compound; space group; theory; result
C10H12MnN2O8S2; P21/c; r2SCAN+rVV10; enthalpy of formation -0.57 eV atom⁻¹
LaGdO2Cl2; P4mm; r2SCAN; "in-plane (ab) electron effective mass 40 m_0; electron effective mass along c 47 m_0"
Cu2KP2Rb3; Pm; r2SCAN+rVV10; enthalpy of formation -0.40 eV atom⁻¹
BiI6KSn; P312; r2SCAN+rVV10; energy separation ΔE to the next valence band 0.71 eV
MgHgCl4; C2/m; r2SCAN+rVV10; "E_hull 31 meV/atom; energy of cohesion 2.81 eV atom⁻¹; volumetric mass density 4.25 g/cm3; ΔEf with SOC -1.500 eV atom⁻¹"
Ni2Pt8Ga; C2/m; r2SCAN; total magnetic moment per atom 0.32 μB/atom
Sr2MgAg3Al4; P-4m2; r2SCAN; "Sr 4d partial density of states at the Fermi level per eV per Sr atom 0.60; Ag 4d partial density of states at the Fermi level per eV per Ag atom 0.068; Al 3p partial density of states at the Fermi level per eV per Al atom 0.75"
ScRh3Ge2; P63/mmc; r2SCAN; "number of electrons in occupied 3d states per Sc atom 1.7; Sc 3d-band center vs. EF (occupied states) -2.45 eV; number of electrons in occupied 4d states per Rh atom 8.4; Rh 4d-band center vs. EF (occupied states) -2.79 eV; number of electrons in occupied 4s states per Ge atom 1.4; Ge 4s-band center vs. EF (occupied states) -9.53 eV"
C9H8N2O6; P-1; r2SCAN+rVV10; B0 17 GPa
Ra2CmOsO6; Fm-3m; r2SCAN; theoretical band gap 0.60 eV
Al4Fe2Y3; P-1; r2SCAN; "ħω_p 2.61 eV; rms Fermi velocity ⟨v_F²⟩^(1/2) 2.82 ×10⁵ m/s; interconnect figure of merit ρλ 22.8 ×10⁻¹⁶ Ω m²; minimum plasma frequency 2.35 eV; largest principal value of ωp 2.86 eV; electrical resistivity times electron mean free path (ρ·λ) for transport along the best axis 18.8 ×10⁻¹⁶ Ω m²"
PdCrO4; C2/c; HSE06; theoretical band gap 2.45 eV
Ca3Ti2O7; Imm2; r2SCAN; "elastic constant C11 300 GPa; elastic constant C12 103 GPa; elastic constant C13 67.3 GPa; elastic constant C22 277 GPa; elastic constant C23 94.4 GPa; elastic constant C33 161 GPa"
Cl8Cu2MnTl; P-1; r2SCAN+U+rVV10; "electron DOS mass mde 5.1 m_0; Nc at 300 K 2.9e+20 cm^-3; separation between the lowest conduction band and the next one of the same spin 0.08 eV; mh* 2.9 m_0; hole DOS mass mdh 3.7 m_0; effective DOS Nv (T = 300 K) 1.8e+20 cm^-3"
F6InMoZn; P312; r2SCAN+U; total magnetic moment per atom 0.33 μB/atom
CaHoCuSe3; Cmcm; r2SCAN; "number of electrons in occupied 5d states per Ho atom 2.0; number of electrons in occupied 3d states per Cu atom 9.8; normalized first moment of the occupied Cu 3d projected density of states about the VBM -2.04 eV; number of electrons in occupied 4p states per Se atom 4.9; normalized first moment of the occupied Se 4p projected density of states about the VBM -2.93 eV"
Sr2PtAl; R3m; r2SCAN+rVV10; "Vzz at the Al nucleus 3.28 ×10²¹ V/m²; asymmetry parameter of the electric field gradient at Al 0.00; absolute value of eQV_zz/h at the aluminum nucleus 11.6 MHz; highest Al NQR frequency 3.49 MHz"
Ag3Au2Cu2; Cmmm; r2SCAN; "imaginary part of the dielectric constant due to interband transitions at 3 eV 5.6; imaginary part of the dielectric constant due to interband transitions at 5 eV 4.3"
CoIn2La6Rh; P-1; r2SCAN; "ħω_p 2.59 eV; rms Fermi velocity ⟨v_F²⟩^(1/2) 3.05 ×10⁵ m/s; interconnect figure of merit ρλ 24.1 ×10⁻¹⁶ Ω m²; minimum plasma frequency 2.47 eV; largest principal value of ωp 2.77 eV; electrical resistivity times electron mean free path (ρ·λ) for transport along the best axis 21.0 ×10⁻¹⁶ Ω m²"
Ga7Mg3Pd2; R-3m; r2SCAN; "Pd 4d partial density of states at the Fermi level per eV per Pd atom 0.19; Ga 4s partial density of states at the Fermi level per eV per Ga atom 0.11; Ga 4p partial density of states at the Fermi level per eV per Ga atom 0.34"
SrZrF6; Fm-3m; r2SCAN; "E_hull 58 meV/atom; energy of cohesion 5.70 eV atom⁻¹; volumetric mass density 2.79 g/cm3"
Zr7Ir2Te2; Imm2; r2SCAN; "ħω_p 2.92 eV; rms Fermi velocity ⟨v_F²⟩^(1/2) 2.84 ×10⁵ m/s; interconnect figure of merit ρλ 17.1 ×10⁻¹⁶ Ω m²; minimum plasma frequency 1.72 eV; largest principal value of ωp 4.39 eV; electrical resistivity times electron mean free path (ρ·λ) for transport along the best axis 7.93 ×10⁻¹⁶ Ω m²"
C10H18N4O2; P21212; r2SCAN+rVV10; "dNN(H–N) 1.02 Å; dNN(C–H) 1.09 Å; dNN(C–O) 1.23 Å"
Fe4IrTa; F-43m; r2SCAN; "volume-normalized absorption cross section of a small nanosphere in water (400–700 nm) 12 μm²/μm³; volume-normalized absorption cross section of a small nanosphere in water (700–1350 nm) 3.9 μm²/μm³"